Computed values

Al4ScY (F-43m) by GGA-PBEsol → energy of formation -0.52 eV per atom